First-principles data

| Crystal | Symmetry | System | Theory | Remark | Result |
|---|---|---|---|---|---|
| gaseous TaCl2(NMe2) | - | name: dichloro(dimethylamido)tantalum | ωB97M-V//ωB97X-D3(BJ) | not checked against measurements; a ground state's spin is unsure; spin-contaminated | IP_vert 6.66 eV; adiabatic IE 6.56 eV; EA_vert 0.39 eV; adiabatic electron affinity Eea 0.83 eV |
| amorphous In-Ga-Zn oxide (In:Ga:Zn = 5:1:3) | - | In atom (bonded to 5 O and 1 H; to 5 O without the defect; 2.05 Å from the defect) at interstitial H (charge -1; as H on metal; nearest metals In at 2.0 Å, In at 2.1 Å, In at 2.3 Å, Zn at 2.8 Å and Ga at 3.4 Å) | r2SCAN | such values missed their lab check, which had only other elements; a learned potential made the glass; usually not the lowest form at this charge | indium-115 quadrupolar coupling C_Q -125 MHz; asymmetry parameter η of the electric field gradient tensor 0.87 |
| amorphous SiO₂ surface with an OH density of 4.1 nm⁻² | - | reaction O-H* + HfCp2Cl2 → O-Hf(C5H5)2Cl* + HCl (HfCp2Cl2 = dichlorobis(cyclopentadienyl)hafnium) at a full inhibitor layer of acetic acid (bound by AcOH + OH* → C2H3O2* + H2O; 3.4 per nm²), 1.45 nm² cell | optB88-vdW//r2SCAN+rVV10 | not checked against measurements; a spectator ligand has slipped on or left its metal; one patch of a glass that a learned potential made; the slab has a lower form | final-state energy with products adsorbed, relative to reactants at infinite separation 0.68 eV; reaction energy between isolated reactants and isolated products 1.06 eV |
| amorphous Al₂O₃ surface with an OH density of 7.2 nm⁻² | - | reaction SiH3(nBu) → SiH2(nBu)* + H* (SiH3(nBu) = butylsilane), 1.11 nm² cell | r2SCAN+rVV10 | this method missed its lab check on barriers; includes a surface proton's move; one patch of a glass that a learned potential made; the slab has a lower form | reaction barrier from the adsorbed state 0.96 eV |
| amorphous InGaZnO4 (cooled at 270 K/ps) | - | O atom (bonded to 2 In, 1 Ga and 1 Zn; 2.60 Å from the defect) at interstitial H (charge +1; as a hydroxyl; nearest metals In at 2.5 Å, Zn at 2.5 Å, Zn at 2.7 Å, Zn at 2.7 Å and In at 2.7 Å) | r2SCAN | not checked against measurements; a learned potential made the glass; without the cell's charged background, about 0.2 eV higher per unit of positive charge; with the core hole its sign may differ | O 1s binding energy shift without final-state effects, relative to the O average in the defect-free film 0.25 eV; O 1s binding energy shift without final-state effects, relative to the same atom in the absence of the defect 0.27 eV |
| SiO₂/Si(001) (model 3) | - | Si dangling bond (backed by three Si, a model of the Pb1 centre) near the interface, 1.1 Å into the Si from interface 1 | HSE06 | one site in one model; this method failed its lab check | vertical charge transition level above the Si VBM (charge +1 → 0) 0.46 eV; Franck-Condon relaxation energy in charge state 0 after the vertical transition from +1 0.34 eV; vertical charge transition level above the Si VBM (charge 0 → +1) -0.07 eV; Franck-Condon relaxation energy in charge state +1 after the vertical transition from 0 0.19 eV; ΔQ = (Σ mi ΔR_i²)^½ between charge states +1 and 0 2.9 amu^½ Å |
| the fifth intermediate in the aqueous cleavage of the Si-N bond of Si(NH2)2F-NHSiH3 (a cluster model of silicon nitride) by acetic acid | - | 3 further explicit waters, etchant at 1 mol/L, associative path; at this point: adduct | ωB97M-V/SMD//B3LYP-D4 | - | Wiberg index of the scissile Si–N bond to the leaving group 0.50; partial charge on the central Si from IAO population analysis 1.80 e; IAO partial charge of the leaving nitrogen atom -0.96 e |
| gas-phase EI fragmentation Ru(O)H + e⁻ → [RuH]⁺ + O + 2e⁻ | - | - | r2SCAN-D4//ωB97X-D3(BJ) | not checked against measurements; a ground state's spin is unsure | thermochemical threshold Eth(0 K) 13.68 eV |
| gas-phase EI fragmentation TiCl₃Br + e⁻ → [TiCl₂Br]⁺ + Cl + 2e⁻ | - | - | CCSD(T)//ωB97X-D3(BJ) | not checked against measurements; some of this molecule's thresholds have a large triples correction | thermochemical threshold Eth(0 K) 12.71 eV |
| gas-phase reaction ZrH → Zr + H | - | - | r2SCAN-D4//PBE0-D3(BJ) | not checked against measurements; spin-orbit coupling is treated only roughly; a ground state's spin is unsure | BDE_298 284.4 kJ/mol |
| free-standing ZrO₂ slab (parent phase: non-polar orthorhombic Pbcn, orientation: (101), cation layers: 8) | - | indexed on a 5.0 × 5.6 × 5.2 Å cell, bare | r2SCAN+rVV10 | not checked against measurements; the Pbcn crystal isn't quite a minimum; the film left that phase as it relaxed, and what it became depends on the search | avg. bond length (cation layer no. 1 from the surface, top/bottom avg.) 2.136 angstrom; avg. bond length (cation layer no. 2 from the surface, top/bottom avg.) 2.155 angstrom; avg. bond length (cation layer no. 3 from the surface, top/bottom avg.) 2.127 angstrom; avg. bond length (cation layer no. 4 from the surface, top/bottom avg.) 2.135 angstrom |
| amorphous Ga₂O₃ | - | O atom (neighbours Ga at 1.94 Å (which has 5 O), Ga at 2.01 Å (5 O), Ga at 2.04 Å (6 O), Ga at 2.04 Å (5 O)), defect-free, quenched sample 4 | HSE06 ΔSCF on r2SCAN geometries | not checked against measurements; a learned potential made the glass | XPS chemical shift ΔEb of the O 1s level relative to its mean in the defect-free film -0.19 eV |
| carbon | Fd3̄m | substitutional Mg impurity (MgC), in its lowest form at each charge | DD-r2SCAN | - | lowest principal value of the force dipole tensor at defect charge q = 0 (positive when it dilates the crystal) 28.1 eV; intermediate eigenvalue of the elastic dipole tensor in charge state 0 (positive for lattice expansion) 30.0 eV; largest principal value of the elastic dipole tensor in charge state 0 (positive for lattice expansion) 35.8 eV |
| Ru2Al3 | I4/mmm | randomly placed Ru atoms on Al sites, 12.0 per 100 lattice sites, or 20% of the Al sites | PBEsol | a cell changed shape, which a film might not allow | root mean square deviation (RMSD) of atomic positions from the lattice sites 0.14 angstrom; largest principal strain against the perfect crystal at equal volume (in any cell, uncertain by up to 2 points) 3.7 % |
| SiH₂Cl₂ adsorbed on the Si-terminated NbSi₂(101̄2) surface pre-covered by 5.2 I nm⁻² | - | 1.53 nm² cell | r2SCAN+rVV10//rev-vdW-DF2 | the same calculation in rev-vdW-DF2 missed its lab check on clean surfaces; the surface itself rearranges; an adsorbed state may be short-lived; it binds differently on the clean surface | change in adsorption energy relative to the clean surface (positive = weaker binding) 0.41 eV |
| Zr(NMe2)4 adsorbed on fluorinated monoclinic HfO2(001), with 7.6 bridging F per nm² | - | coverage 0.95 per nm², intact | HSE06-D3//r2SCAN+rVV10 | not checked against measurements; one of several forms of this termination; the surface is metastable, as it has a lower form | binding energy to the surface (negative if bound) -3.58 eV |
| a-InGaO (In:Ga = 1:2) | - | O atom (bonded to 3 Ga; 2.92 Å from the defect) (the lower in shift of 2 such) at an O vacancy holding two H (charge +2; as one H on metal and a hydroxyl; the missing O was bonded to 1 In and 2 Ga; nearest metals Ga at 1.8 Å, In at 2.1 Å, Ga at 2.2 Å, In at 3.3 Å and Ga at 3.6 Å) | r2SCAN | not checked against measurements; a learned potential made the glass; the structure isn't a minimum in HSE06; without the cell's charged background, about 0.2 eV higher per unit of positive charge; with the core hole its sign may differ | O 1s binding energy shift without final-state effects, relative to the O average in the defect-free film 0.42 eV; O 1s binding energy shift without final-state effects, relative to the same atom in the absence of the defect 0.15 eV |
| gas-phase reaction BaF2 → BaF + F | - | - | ωB97M(2)//PBE0-D3(BJ) | not checked against measurements | BDE_298 574.2 kJ/mol |
| gas-phase reaction Si(CH3)3(N(C(CH3)(NCH3))(CH3)) → CH3NC(CH3)NCH2 + SiH(CH3)3 | - | - | transition-state theory on ωB97M(2)//PBE0-D3(BJ) with Lindemann falloff | the same calculation in ωB97M-V missed its lab check on main-group rates | log10 of the rate constant in s⁻¹ at 300 °C in 100 Pa of N₂ -15.5 |
| dissociative electron attachment to gas-phase Si₂H₄ yielding H⁻ and Si₂H₃ | - | parent molecule: disilene | r2SCAN-D4//ωB97X-D3(BJ) | not checked against measurements | thermochemical threshold Eth(0 K) 2.63 eV |
| beta-trisilicon tetranitride | - | Ge-for-Si substitution (GeSi), with the pure elements as reservoirs | rev-vdW-DF2 with HSE06 band edges | not checked against measurements | defect formation enthalpy with the Fermi energy at midgap 2.78 eV; favored charge state for the Fermi level at the gap center 0.00 e |
| abstraction saddle point of the gas-phase reaction TiF₄ + CH₃ → TiF₃ + CH₃F | - | doublet path | ωB97X-D3(BJ) | - | modulus of the imaginary frequency ω‡ 1093 cm-1; Ti···C separation in the additional bonding contact between the reactants 3.33 angstrom; MBO(Ti–C) for the additional bond between reactants 1 and 2 0.33; Hirshfeld partial charge summed over the first reactant's atoms -0.23 e; net spin population (α − β) on the first reactant moiety 0.54 |
| CHCHCHCHCHC* → CHCCHCHCHC* + H* on Ru/Si-terminated RuSi(110) with the CsCl structure | - | - | harmonic transition-state theory on RPBE//rev-vdW-DF2 | the barrier may be too low, as DFT didn't follow the whole path | log10 of the forward rate coefficient in s⁻¹ at 200 °C 6.1; log10 of the forward rate coefficient in s⁻¹ at 300 °C 7.4; log10 of the forward rate coefficient in s⁻¹ at 400 °C 8.4; log10 of the reverse rate constant in s⁻¹ at 300 °C, per site at unit coverages 5.8 |
| gaseous SnI2⁺ | - | doublet, rearranged, cation of: tin diiodide | ωB97X-D3(BJ) | - | harmonic vibrational wavenumber (mode 1 of 3, in increasing order) 119 cm-1; harmonic vibrational wavenumber (mode 2 of 3, in increasing order) 157 cm-1; harmonic vibrational wavenumber (mode 3 of 3, in increasing order) 227 cm-1 |
| Sr₃Ti₂O₇:Pb (Ruddlesden-Popper structure, 2 Pb in place of Sr per 2 f.u.) | - | lowest arrangement found, stress-free, space group P-1, the ideal Ruddlesden-Popper cell's axes a ≤ b | LDA | the same calculation in r2SCAN+rVV10 missed its lab check | soft-mode frequency ωs in the a direction 116 cm-1; ω_soft (E ∥ b) 141 cm-1; soft TO mode frequency for E ∥ c 68 cm-1; relative weight of the soft mode in the phonon part of the permittivity (E ∥ a) 0.75; soft-mode fraction of the ionic dielectric tensor component ε_ion,bb 0.47; ratio of the soft-mode dielectric strength to the ionic permittivity along c 0.14 |
| the gas-phase reaction ZrI(OMe)3 → Zr(OMe)3 + I | - | - | CCSD(T)//PBE0-D3(BJ) | not checked against measurements | BDE_298 359.6 kJ/mol |
| the reaction SiH3OC(CH3)(CHC(CH3)(O))* → SiH2OC(CH3)(CHC(CH3)(O))* + H* on Mo(110) | - | - | harmonic transition-state theory on RPBE//rev-vdW-DF2 | a lower, chelated state may have been missed; it probably has a faster way to split | log10 of the forward rate coefficient in s⁻¹ at 200 °C 13.0; log10 of the forward rate coefficient in s⁻¹ at 300 °C 13.1; log10 of the forward rate coefficient in s⁻¹ at 400 °C 13.1 |
| amorphous In-Ga-Zn oxide (In:Ga:Zn = 2:1:2) | - | Ga atom (with a share of the trapped electrons; neighbours O at 1.87, 1.92 and 2.12 Å; nearest metal In at 2.72 Å; 1.56 Å from the defect) at an O vacancy holding one H (charge -1; as H on metal; the missing O was bonded to 3 In and 1 Ga; nearest metals Ga at 1.6 Å, In at 2.2 Å, In at 2.4 Å, In at 2.5 Å and Ga at 3.4 Å) | r2SCAN | such values missed their lab check; a learned potential made the glass; it may ionize in a larger cell; metals trap two of the electrons, and in HSE06 such forms are almost never as stable as charge +1; includes a lasting rearrangement of the glass | NQCC C_Q for Ga-71 28.5 MHz; asymmetry parameter η of the electric field gradient tensor 0.81 |
| wurtzite AlN | P63mc | interstitial Al, charge 0, spin 1/2, about Cs symmetry, nucleus: N with 4 Al at 1.85 to 1.90 Å, 3.65 Å from the atom with the most spin | HSE06 | - | smallest-magnitude principal value of the ¹⁴N hyperfine tensor 26.9 MHz; nitrogen-14 hyperfine interaction tensor eigenvalue with the middle absolute value 27.1 MHz; principal ¹⁴N hyperfine coupling constant of largest magnitude 35.0 MHz; part of the ¹⁴N hyperfine constant a_iso due to core-electron spin polarization -2.12 MHz |
| gaseous Zr(MeCp) | - | name: (methylcyclopentadienyl)zirconium | ωB97M-V//ωB97X-D3(BJ) | not checked against measurements; a ground state's spin is unsure; spin-contaminated | EA_vert 0.60 eV; adiabatic electron affinity Eea 0.65 eV |
| dissociative electron attachment to gas-phase GeH₂Br yielding H⁻ and GeHBr | - | - | r2SCAN-D4//ωB97X-D3(BJ) | not checked against measurements | thermochemical threshold Eth(0 K) 1.36 eV |
| H/Ge(111) at a coverage of one H on every top-layer Ge atom | - | etch step (*Ge)3GeH + H2O(g) + H2O(g) → (*Ge)3Ge(OH) + H2(g) + H2O(g) (H2O replacing H, with a second H2O as the proton's relay), 1.25 nm² cell | HSE06-D3(BJ)//r2SCAN+rVV10 | not checked against measurements | total binding energy of the two coadsorbed reactants relative to the free molecules and surface (negative if bound) -0.48 eV; ΔE_rxn with reactants and products at infinite separation 0.11 eV; ΔE_rxn from isolated reactants to adsorbed products (before desorption) -0.30 eV; ΔE for desorbing both volatile reaction products 0.41 eV |